Simulation summary

crystal	case	theory	remark	shift of the onset of the O K-edge absorption (relative to the same atom without the defect) [eV]	shift of the centroid of the O K-edge absorption (relative to the same atom without the defect) [eV]
amorphous In-Ga-Zn oxide (In:Ga:Zn = 1:3:2)	O atom (neighbours Ga at 1.84 Å (which has 4 O), Zn at 1.90 Å (3 O), Zn at 2.13 Å (4 O), In at 2.37 Å (6 O); 3.01 Å from the defect) at an O vacancy (charge +2; the missing O was bonded to 1 In, 1 Ga and 1 Zn; nearest metals Zn at 2.4 Å, In at 2.9 Å, Ga at 3.2 Å, Ga at 3.3 Å and Ga at 3.4 Å)	LAK with a full core hole on r2SCAN geometries	such values missed their lab check; a learned potential made the glass	-0.14	0.09